DFT results

cubic TlCl (space group No. 225), point defect $\mathrm{Pb_{Tl}}$, on 1 of 16 sublattice sites / DFT (LDA) / substitutional energy: 1.13 eV
hexagonal MoSi$_2$, point defect $\mathrm{Pd_{Si}}$, on 1 of 18 sublattice sites / r2SCAN+D3(BJ)-ATM / substitutional energy: 1.12 eV
monoclinic BaLa$_5$Sb$_6$ (space group No. 12), point defect $\mathrm{Zr_{La}}$ (site 3 of 3), on 1 of 15 sublattice sites / SG4 (remark: doubtful: it includes the strain energy of another functional's geometry) / substitutional energy: 0.97 eV
monoclinic Cs$_3$Li$_2$Br$_5$ (space group No. 8), point defect $\mathrm{Se_{Br}}$ (3-fold site), on 1 of 15 sublattice sites / WC (remark: doubtful: it includes the strain energy of another functional's geometry) / substitutional energy: 2.98 eV
monoclinic Sc$_3$Cu$_4$Si$_4$ (space group No. 12), point defect $\mathrm{Al_{Si}}$ (3-fold site), on 1 of 12 sublattice sites / SevenNet-0 (machine-learned potential) / substitutional energy: 0.91 eV
hexagonal Y$_5$Si$_3$ (space group No. 193), point defect $\mathrm{Ag_{Y}}$ (8-fold site), on 1 of 30 sublattice sites / DFT-r2SCAN / substitutional energy: 1.66 eV
monoclinic Pb$_2$CdSnSe$_4$ (space group No. 10), point defect $\mathrm{Cu_{Cd}}$, on 1 of 4 sublattice sites / SCAN+rVV10 (remark: doubtful: it includes the strain energy of another functional's geometry) / substitutional energy: 1.09 eV
monoclinic MgCdHg$_3$Te$_5$ (space group No. 8), point defect $\mathrm{As_{Te}}$ (next to 3 Cd and 1 Hg), on 1 of 15 sublattice sites / optB88-vdW (remark: doubtful: it includes the strain energy of another functional's geometry) / substitutional energy: 1.13 eV
tetragonal Mg$_2$Au$_9$Ag (space group No. 123), point defect $\mathrm{Cd_{Mg}}$, on 1 of 4 sublattice sites / DFT-r2SCAN / substitutional energy: 1.00 eV
trigonal SbTe (space group No. 164), point defect $\mathrm{As_{Sb}}$ (site 1 of 3), on 1 of 24 sublattice sites / SevenNet-0+D3(BJ) (machine-learned potential) / substitutional energy: 0.31 eV
hexagonal Hf$_6$NiSi$_2$ (space group No. 189), point defect $\mathrm{Ge_{Si}}$, on 1 of 6 sublattice sites / PET-MAD-S 1.6 (machine-learned potential) / substitutional energy: 0.04 eV
tetragonal Ta$_6$VRu (space group No. 139), point defect $\mathrm{Mo_{V}}$, on 1 of 4 sublattice sites / DFT-r2SCAN / substitutional energy: -0.57 eV
L10 NbIr, point defect $\mathrm{Ag_{Nb}}$, on 1 of 16 sublattice sites / DFT-r2SCAN / substitutional energy: 1.89 eV
tetragonal NbRh$_2$Al$_3$ (space group No. 123), point defect $\mathrm{Sn_{Al}}$ (8-fold site), on 1 of 12 sublattice sites / DFT-r2SCAN / substitutional energy: 2.34 eV
cubic NaAg$_3$HfS$_4$ (space group No. 215), point defect $\mathrm{Mg_{Na}}$, on 1 of 4 sublattice sites / DFT-PBEsol / substitutional energy: 1.52 eV
WMoSe3Te (space group P-3m1), Sb substituting for Te, 1 in 8 / PET-OMat-S+D3(BJ) (machine-learned potential) / substitutional energy: 0.65 eV